When an F atom (bonded to C; one of 3 alike) of intact adsorbed CF4 on HfO2(-111) (monoclinic, clean surface) (coverage = 0.76/nm2) is calculated with PBEsol ΔSCF on r²SCAN+rVV10 geometries (remark: its lab check passed, but had no case like this), the F 1s XPS peak position on a binding-energy scale zeroed at the adsorbate-free surface's vacuum level and calibrated with one measured line is 695.07 eV.

We ran r²SCAN ΔSCF on r²SCAN+rVV10 geometries on an F atom (bonded to Hf) of intact adsorbed HfF4 on (111)-oriented TiN with O on every N site of the next growth layer and H attached to one of every three such O atoms (coverage = 1.08/nm2) (remark: its lab check passed, but had no case like this; an idealized termination; the hole is probably overscreened in this small cell; a charge-transfer final state, so the main line may lie higher) and found that its F 1s XPS peak position on a Fermi-referenced binding-energy scale calibrated with one measured line is 685.33 eV.

We ran HSE06 ΔSCF on r²SCAN+rVV10 geometries on an F atom (bonded to Si of the surface) of reacted SiMe3F (split into C3H9Si (on Si) and F (on Si)) on bare Si(100), with buckled dimers (p(2×2)) (coverage 0.85 per nm²) (remark: its lab check passed, but had no case like this; other products may be lower) and found that its F 1s XPS peak position on a binding-energy scale zeroed at the adsorbate-free surface's vacuum level and calibrated with one measured line is 690.34 eV.

We ran PBEsol ΔSCF on r²SCAN+rVV10 geometries on an F atom (in ClF2; bonded to Cl; F-Cl 1.77 Å) of reacted ClF3 (split into ClF2HO (with OH from the slab, with no bond to the surface) and F (on Si)) on (101)-oriented α-cristobalite SiO2 with a single-silanol surface concentration of 4.9 × 10¹⁴ cm⁻² (coverage = 0.61/nm2) (remark: its lab check passed, but had no case like this; other products may be lower) and found that its F 1s XPS peak position on a binding-energy scale zeroed at the adsorbate-free surface's vacuum level and calibrated with one measured line is 689.87 eV.

When an F atom (bonded to C, and to Mg of the surface; one of 2 alike) of intact adsorbed CF2 on bare MgO(100) (coverage 0.71 per nm²) is calculated with r²SCAN ΔSCF on r²SCAN+rVV10 geometries (remark: its lab check passed, but had no case like this; at best metastable, as a reacted form is lower), the F 1s XPS peak position on a binding-energy scale zeroed at the adsorbate-free surface's vacuum level and calibrated with one measured line is 690.57 eV.

We ran r²SCAN ΔSCF on r²SCAN+rVV10 geometries on an F atom (bonded to 2 Zr of the surface) of reacted hexafluorobutadiene (split into C4F4 (on O and Zr) and 2 × F (on Zr)) on ZrO2(-111) (monoclinic, clean surface) (coverage = 0.75/nm2) (remark: its lab check passed, but had no case like this; other products may be lower) and found that its F 1s XPS peak position on a binding-energy scale zeroed at the adsorbate-free surface's vacuum level and calibrated with one measured line is 689.03 eV.

When an F atom (bonded to C; one of 3 alike) of gaseous trifluoroacetic acid (CF3COOH) (isolated, in vacuum) is calculated with RPBE ΔSCF on r²SCAN+rVV10 geometries, the F 1s binding energy (referenced to the vacuum level, calibrated to one measured line) is 694.36 eV and the EB(F 1s) − EB(F 1s, F bonded to H in HF gas) is 0.05 eV.

We ran PBEsol ΔSCF on r²SCAN+rVV10 geometries on an F atom (bonded to W; accepting an H bond from O; one of 4 alike) of intact adsorbed WOF4 on (0001)-oriented α-Al2O3 with its surface hydroxylated to 15.3 bridging OH per nm² (coverage = 0.73/nm2) (remark: its lab check passed, but had no case like this; less sure, as electrons probably drifted into a level that the hole pulls down) and found that its F 1s XPS peak position on a binding-energy scale zeroed at the adsorbate-free surface's vacuum level and calibrated with one measured line is 690.83 eV.

We ran r²SCAN ΔSCF on r²SCAN+rVV10 geometries on an F atom (bonded to W, and to Si of the surface) of intact adsorbed WF6 on NH2/NH-terminated a-Si3N4 (4.3 NH2 nm⁻², 4.3 NH nm⁻²) (coverage = 0.86/nm2) (remark: its lab check passed, but had no case like this; one small patch, and a learned potential made the glass; the surface is metastable, as it has a lower form; partly dissociated, with a bond stretched by over 18%) and found that its F 1s XPS peak position on a binding-energy scale zeroed at the adsorbate-free surface's vacuum level and calibrated with one measured line is 689.26 eV.

When an F atom (in F5W; bonded to W; accepting an H bond from O; one of 4 alike) of the adsorbed product of the step O-H* + WF6 → O-WF5* + HF on InGaZnO4 (amorphous, 6.9 surface OH per nm²) (coverage = 0.86/nm2) is calculated with HSE06 ΔSCF on r²SCAN+rVV10 geometries (remark: its lab check passed, but had no case like this; one small patch, and a learned potential made the glass; the surface is metastable, as it has a lower form; the product may have lower forms), the F 1s XPS peak position on a binding-energy scale zeroed at the adsorbate-free surface's vacuum level and calibrated with one measured line is 690.04 eV.

When an F atom (bonded to Si; F-Si 1.57 Å; one of 2 alike) of intact adsorbed SiF4 on half-monolayer (2×1) phase of O in triply coordinated sites on Mo(110) (coverage = 0.89/nm2) is calculated with r²SCAN ΔSCF on r²SCAN+rVV10 geometries (remark: its lab check passed, but had no case like this; partly dissociated, with a bond stretched by over 18%; at best metastable, as a reacted form is lower), the F 1s XPS peak position on a Fermi-referenced binding-energy scale calibrated with one measured line is 686.18 eV.

We ran PBEsol ΔSCF on r²SCAN+rVV10 geometries on an F atom (bonded to 3 Rh of the surface) of adsorbed atomic F on clean Rh(111) (coverage = 1.01/nm2) (remark: its lab check passed, but had no case like this) and found that its F 1s XPS peak position on a Fermi-referenced binding-energy scale calibrated with one measured line is 682.88 eV.

We ran PBEsol ΔSCF on r²SCAN+rVV10 geometries on an F atom (bonded to Mo, and to Al of the surface; F-Mo 2.08 Å, F-surface Al 1.82 Å; one of 2 alike) of intact adsorbed MoF6 on clean NiAl(110) (coverage = 1.08/nm2) (remark: its lab check passed, but had no case like this; partly dissociated, with a bond stretched by over 18%) and found that its F 1s XPS peak position on a Fermi-referenced binding-energy scale calibrated with one measured line is 684.99 eV.

We ran HSE06 ΔSCF on r²SCAN+rVV10 geometries on an F atom (bonded to Al of the surface) of reacted CF2 (split into CF (on Al and N) and F (on Al)) on clean AlN(10-10) (coverage = 1.08/nm2) (remark: its lab check passed, but had no case like this; other products may be lower) and found that its F 1s XPS peak position on a binding-energy scale zeroed at the adsorbate-free surface's vacuum level and calibrated with one measured line is 689.00 eV.

We ran r²SCAN ΔSCF on r²SCAN+rVV10 geometries on an F atom (bonded to Ta; F-Ta 1.84 Å) of intact adsorbed TaF5 on clean Cu(111) (coverage = 1.14/nm2) (remark: its lab check passed, but had no case like this; a charge-transfer final state, so the main line may lie higher) and found that its F 1s XPS peak position on a Fermi-referenced binding-energy scale calibrated with one measured line is 685.66 eV.

When an added F atom (bonded to 1 Si at 1.59 Å; 1.8 Å into the amorphous SiO2 from the interface) at a regular Si-Si bond with added F (charge 0; spin moment 1 μB; 0.5 Å into the Si from the interface) in a stack of model 3 of the SiO2/Si(001) interface is calculated with HSE06 ΔSCF (remark: atoms' shifts narrowly missed their lab check; one small model of the interface; the mean of any spin-split line; the passivant doesn't stay bonded at the defect; the named bond stays whole, and another breaks), the F 1s BE (vs. Si VBM, calibrated to one measured peak) is 686.10 eV.

When an F atom (bonded to Mo; one of 3 alike) of intact adsorbed MoF6 on Ru(0001)-(2×2) with 0.25 ML of O in hcp sites (coverage = 0.99/nm2) is calculated with PBEsol ΔSCF on r²SCAN+rVV10 geometries (remark: its lab check passed, but had no case like this; partly dissociated, with a bond stretched by over 18%), the F 1s XPS peak position on a Fermi-referenced binding-energy scale calibrated with one measured line is 683.36 eV.

We ran PBEsol ΔSCF on r²SCAN+rVV10 geometries on an F atom (bonded to P; one of 3 alike) of gaseous phosphorus trifluoride (PF3) (isolated, in vacuum) and found that its F 1s binding energy (referenced to the vacuum level, calibrated to one measured line) is 694.07 eV and its EB(F 1s) − EB(F 1s, F bonded to H in HF gas) is -0.24 eV.

We ran PBEsol ΔSCF on r²SCAN geometries on an added F atom (bonded to 2 Hf at 2.02 to 2.10 Å with an angle of 108°; 2.6 Å into the monoclinic HfO2(010) from the electrode's outer plane) at interstitial F (2.6 Å into the monoclinic HfO2(010) from the electrode's outer plane) in a stack of TiN(001)/m-HfO2(010)/TiN(001) stack with 3.7 extra O atoms per nm² (remark: atoms' shifts narrowly missed their lab check; one small model of the interface; includes a wider rearrangement of the stack; the oxide's binding energies are probably too high) and found that its Fermi-level-referenced F 1s binding energy (calibrated with one measured line) is 684.97 eV.

When an F atom (bonded to W, and to Ru of the surface) of intact adsorbed WF6 on clean RuAl(110) (coverage = 1.00/nm2) is calculated with PBEsol ΔSCF on r²SCAN+rVV10 geometries (remark: its lab check passed, but had no case like this; partly dissociated, with a bond stretched by over 18%; at best metastable, as a reacted form is lower), the F 1s XPS peak position on a Fermi-referenced binding-energy scale calibrated with one measured line is 684.66 eV.

When an added F atom (bonded to 1 Si at 1.59 Å; 1.2 Å into the amorphous SiO2 from the interface) at a Si dangling bond (backed by three C) with added F (charge 0; 0.5 Å into the amorphous SiO2 from the interface) in a stack of SiO2 layer on the 4H-SiC(1-100) surface is calculated with PBEsol ΔSCF on HSE06 geometries (remark: atoms' shifts narrowly missed their lab check; one small model of the interface), the F 1s core-level binding energy referenced to the VBM of 4H-SiC and calibrated against one experimental peak is 684.78 eV.

When an F atom (in F4W; bonded to W, and to Ti of the surface; one of 2 alike) of reacted WF6 (split into F4W (on Si and Ti), F (on Si and Ti) and F (on Ti)) on bare C54-TiSi2(001) (coverage 0.64 per nm²) is calculated with RPBE ΔSCF on r²SCAN+rVV10 geometries (remark: its lab check passed, but had no case like this; the thin slab distorts; the surface is metastable, as it has a lower form; other products may be lower), the F 1s XPS peak position on a Fermi-referenced binding-energy scale calibrated with one measured line is 685.25 eV.

We ran r²SCAN ΔSCF on r²SCAN+rVV10 geometries on an F atom (bonded to Si of the surface; one of 3 alike) of reacted SF6 (split into F3S (on Ni) and 3 × F (on Si)) on bare NiSi(010), in the setting Pnma, whose b is the shortest axis (coverage 0.89 per nm²) (remark: its lab check passed, but had no case like this; the thin slab distorts; the surface is metastable, as it has a lower form; other products may be lower) and found that its F 1s XPS peak position on a Fermi-referenced binding-energy scale calibrated with one measured line is 685.05 eV.